Simulation summary

- fourfold-coordinated vacancy adjacent to Sr in HfO2 at Δμ(O) = −3 eV: HSE06 trap depth of the first electron 1.85 eV, lattice relaxation energy for the first electron 1.20 eV
- calcite-type AlBO3 (R-3c), gap: HSE06, wavelength: 193, thickness: 500: r2SCAN with independent particles and HSE06's gap, where absorption reaches 1 per μm (remark: by direct transitions alone, 0.59 eV above the indirect gap) photon energy at which the absorption coefficient reaches 1 μm⁻¹ 8.54 eV
- RbAgCl2 (R-3m): r2SCAN ion-clamped dielectric constant (r²SCAN) 2.25
- Ca3Be2F10 (P-1): r2SCAN+rVV10 crystal density 3.06 g/cm^3, E_hull (compound itself excluded from the hull) 80 meV atom⁻¹, cohesive energy (E_coh) 5.48 eV atom⁻¹
- MgCd3Cl8 (R-3m), gap: HSE06, wavelength: 589, thickness: 500: r2SCAN+rVV10 computed Kane energy at the minimum direct band gap 0.00 eV
- InRhV2O8 (C2/m): r2SCAN crystal density 4.87 g/cm^3, E_hull (compound itself excluded from the hull) -8 meV atom⁻¹, cohesive energy (E_coh) 5.40 eV atom⁻¹
- Cu2CdI4 (I-42m): DD-r2SCANH with spin-orbit coupling lowest direct band-to-band transition energy minus band gap in DD-r2SCANH 0.00 eV
- Cu3ZnScS4 (P1), spin polarisation off: r2SCAN crystal density 4.53 g/cm^3, cohesive energy (E_coh) 4.13 eV atom⁻¹, electronic DOS g(EF) 0.114 per eV per atom
- KPrTe2 (R-3m): r2SCAN+rVV10 crystal density 4.81 g/cm^3, E_hull (compound itself excluded from the hull) -128 meV atom⁻¹
- lithium scandium bromide (C2): r2SCAN V/N 25.1 Å³ per atom
- cubic KSF (Fm-3m): r2SCAN magnetization M 0.00 μB per atom
- Ra2FeNbO6 (Fm-3m): r2SCAN V/N 13.9 Å³ per atom